First-principles data

According to r2SCAN+rVV10 shifted to the HSE06 gap, Tl2CdGeS4 (I-42m, #121) has a real part of the refractive index at 589 nm with the electric field perpendicular to c of 2.90 and a n (E ∥ c, λ = 589 nm) of 3.04. At the r2SCAN+rVV10 shifted to the HSE06 gap level, Ca3GaAs3 (Cmce, #64) shows a refractive index na at 589 nm of 3.83, a refractive index nb at 589 nm of 3.55 and a n (E ∥ c, λ = 589 nm) of 3.69. At the r2SCAN+rVV10 shifted to the HSE06 gap level, AcHBrCl (R3m, #160) shows a real part of the refractive index at 589 nm with the electric field perpendicular to c of 1.99 and a n (E ∥ c, λ = 589 nm) of 1.89. According to r2SCAN+U shifted to the HSE06 gap, YVSbO6 (Cc) has a principal index of refraction at λ = 589 nm with vibration direction 10° from c of 1.99, a refractive index nb at 589 nm of 2.13 and a n (λ = 589 nm, E nearly ⊥ bc) of 2.14.